First-principles data

Q: What does r2SCAN meta-GGA give for In2S2Se (space group No. 109)?
A: The volume per atom is 31.3 Å³/atom.

Q: What does HSE06 hybrid DFT give for Ga3AlPAs3 (space group No. 25)?
A: The theoretical lowest direct band-gap energy E_dir is 1.899 eV.

Task: estimate the HSE06 hybrid DFT result for SrPt4O8 (space group R-3m).
Answer: DOS within ~0.4 eV of EF 0.517 states/eV per atom

Q: What does r2SCAN meta-GGA give for CoNi5 (space group No. 123) (under uniaxial strain of -1.6% in the [110] direction)?
A: The DOS within ~0.2 eV of EF is 1.062 states/eV per atom, the DOS spin polarization near EF is -75.83 %, the highest spin moment of any atom is 1.983 μ_B, the E_strained − E_unstrained is 1.374 meV/atom and the tension-positive uniaxial stress is -2.413 GPa.

Task: estimate the DFT (PBEsol) result for In4N2PAs (space group I-4) (+1.5% biaxial strain in the (001) plane).
Answer: E_strained − E_unstrained 2.599 meV/atom and mean in-plane stress σ∥ (positive = tensile) 1.342 GPa

Q: What does r2SCAN meta-GGA give for In3AlSb3As (space group No. 25)?
A: The theoretical Eg is 0.23 eV.

Q: What does mBEEF give for BaHgBiH (space group No. 129)?
A: The DOS within ~0.2 eV of EF is 0.202 states/eV per atom.

Task: estimate the PBEsol+DMFT result for CaRh3InGe (space group No. 187).
Answer: largest persistent d-electron local moment in the paramagnet 0.056 μ_B, largest instantaneous d-shell magnetic moment 1.137 μ_B and quasiparticle mass renormalization 1.110

Q: What does rVV10 give for PdNb2S6 (space group No. 12)?
A: The DOS within ~0.2 eV of EF is 0.173 states/eV per atom.

Q: What does HSE06 hybrid DFT give for HfZrRu2Sb2 (space group No. 115)?
A: The bulk modulus K is 156 GPa.

Task: estimate the DFT (PBEsol) result for La2PdAgGe2 (space group No. 187).
Answer: DOS within ~0.2 eV of EF 0.768 states/eV per atom, VRH shear modulus G 30.54 GPa, E_VRH 81.66 GPa, C11 149.8 GPa, C12 87.31 GPa and C13 62.61 GPa

Task: estimate the rVV10 result for h-GaTe (under uniaxial strain of +2.4% in the [1-100] direction, other dimensions fixed).
Answer: DOS within ~0.2 eV of EF 0.027 states/eV per atom, E_strained − E_unstrained 3.574 meV/atom and tension-positive uniaxial stress 1.471 GPa

Task: estimate the AM05 result for PbGe7 (space group No. 156).
Answer: theoretical Eg 0.00 eV

Task: estimate the DFT (PBEsol) result for Na2SiP2 (space group Ibam).
Answer: conduction-band effective mass 0.61 m0

Task: estimate the HSE06 hybrid DFT result for ramsdellite-type TiO2 (at a pressure of 5 GPa).
Answer: first-shell Ti bond distance (max.) 2.069 Å and relative volume variation -5.203 %

Q: What does DFT (PBEsol) give for W2PtAg (space group No. 38)?
A: The frequency of the lowest Γ-point optical mode (negative values denote imaginary frequencies) is 73.66 cm-1, the e-ph coupling constant is 0.677 and the electronic mean free path at T = 300 K is 2.233 nm.